{"compound": "F-43m ZnTe(100) on Fdd2 Ba3P4(110)", "method": "r2SCAN+rVV10 with HSE06 band edges", "valence offset (film less substrate) [eV]": -0.10, "conduction offset (film less substrate) [eV]": 0.87}
{"compound": "I-42d ZnSnP2(110) on I-42d CdSiAs2(110)", "method": "r2SCAN+rVV10 with HSE06 band edges", "remark": "not checked against measurements", "valence offset (film less substrate) [eV]": -0.18, "conduction offset (film less substrate) [eV]": 0.09}
{"compound": "rhombohedral B6P(10-11)/cubic CrN(100) interface", "method": "r2SCAN+rVV10 with HSE06 band edges", "valence offset (film less substrate) [eV]": -0.87, "conduction offset (film less substrate) [eV]": 0.72}
{"compound": "trigonal HfS2(0001)/cuprite Cu2O(111) interface", "method": "r2SCAN+rVV10 with HSE06 band edges", "valence offset (film less substrate) [eV]": -0.29, "conduction offset (film less substrate) [eV]": -0.40}
{"compound": "F-43m CuCl(110) on I-42d CuGaS2(110)", "method": "hybrid DFT (HSE06)", "remark": "this method missed its lab check", "valence offset (film less substrate) [eV]": 0.14, "conduction offset (film less substrate) [eV]": 0.31}
{"compound": "cubic AlP(110)/tetragonal CuInS2(110) interface", "method": "hybrid DFT (HSE06)", "valence offset (film less substrate) [eV]": -0.39}
{"compound": "I4/mmm Sr2ZnN2(001) on P63/mmc MoS2(0001)", "method": "r2SCAN+rVV10 with HSE06 band edges", "valence offset (film less substrate) [eV]": 0.69, "conduction offset (film less substrate) [eV]": 0.87}
{"compound": "tetragonal AlGaAs2(112) [zincblende (110)]/tetragonal AlInAs2(100) [zincblende (110)] interface, fit 4", "method": "r2SCAN+rVV10 with HSE06 band edges", "remark": "not checked against measurements", "valence offset (film less substrate) [eV]": -0.15, "conduction offset (film less substrate) [eV]": 0.20}
{"compound": "tetragonal Sr4As2O(001)/cubic AlAs(110) interface", "method": "r2SCAN+rVV10 with HSE06 band edges", "valence offset (film less substrate) [eV]": 1.00, "conduction offset (film less substrate) [eV]": 0.77}
{"compound": "cubic CeO2(110)/α-Li3N(10-10) interface", "method": "r2SCAN+rVV10 with HSE06 band edges", "valence offset (film less substrate) [eV]": -2.08, "conduction offset (film less substrate) [eV]": -0.61}
{"compound": "I-42d CuInTe2(110) on I-42d ZnSnSb2(110)", "method": "r2SCAN+rVV10 with HSE06 band edges", "remark": "not checked against measurements", "valence offset (film less substrate) [eV]": -0.40, "conduction offset (film less substrate) [eV]": 0.07}
{"compound": "rhombohedral CaCO3(10-14)/tetragonal AgAlS2(110) interface", "method": "r2SCAN+rVV10 with HSE06 band edges", "valence offset (film less substrate) [eV]": -1.89, "conduction offset (film less substrate) [eV]": 2.05}
{"compound": "cubic KTaO3(100)/tetragonal HfO2(001) interface", "method": "r2SCAN+rVV10 with HSE06 band edges", "valence offset (film less substrate) [eV]": 1.02, "conduction offset (film less substrate) [eV]": -1.85}
{"compound": "tetragonal ZnGeAs2(101)/antifluorite Li2O(111) interface", "method": "r2SCAN+rVV10 with HSE06 band edges", "valence offset (film less substrate) [eV]": 1.42, "conduction offset (film less substrate) [eV]": -4.23}
{"compound": "orthorhombic Mg2SiO4(100)/monoclinic SrGa4O7(100) interface", "method": "r2SCAN+rVV10 with HSE06 band edges", "valence offset (film less substrate) [eV]": 0.62, "conduction offset (film less substrate) [eV]": 3.03}
{"compound": "F-43m BeSe(110) on I-42d CuAlS2(110)", "method": "r2SCAN+rVV10", "valence offset (film less substrate) [eV]": -0.59}